PBEsol ΔSCF on r2SCAN+rVV10 geometries run on fluorinated wurtzite ZnO(10-10), with 11.9 F per nm², surface Zn atom (bonded to 2 F and O, and to Cl of the adsorbate; 1.4 Å below the adsorbate-free surface's top heavy atom) beside intact adsorbed HfCl4, coverage 0.75 per nm² (remark: its lab check passed, but had no case like this; the surface is metastable, as it has a lower form; its calibration, in a metal, may not carry over; at best metastable, as a reacted form is lower; a bond of the surface opens) finished: core-level Zn 2p3/2 binding energy (from the vacuum level of the adsorbate-free surface, calibrated to one measured line) = 1028.80 eV